Simulation summary

| Compound | Case | Functional | Remark | log10 of the fractional coverage of physisorbed or chemisorbed intact molecules in equilibrium with the gas at 250 °C, not counting reactions |
|---|---|---|---|---|
| bare W(110) | tetrakis(tert-butoxo)hafnium adsorbed on a full inhibitor layer of butylphosphonic acid (bound by BuPO3H2 → PC4H10O3* + ½ H2; 5.4 per nm²), less one molecule per cell,, 1.48 nm² cell, gas at 10 Pa | transition-state theory on rev-vdW-DF2//r2SCAN+rVV10 | not checked against measurements; the reference layer relaxed to a lower form; with estimated vibrations | -11.3 |
| amorphous SiO2 with 4.1 OH per 100 Å² of surface | bis(2,4-dimethylpentadienyl)ruthenium adsorbed on a full inhibitor layer of acetic acid (bound by AcOH + OH* → C2H3O2* + H2O; 3.4 per nm²), 1.45 nm² supercell, gas pressure 10 Pa | transition-state theory on rev-vdW-DF2//r2SCAN+rVV10 | not checked against measurements; one patch of a glass that a learned potential made; the slab has a lower form; with estimated vibrations | -9.4 |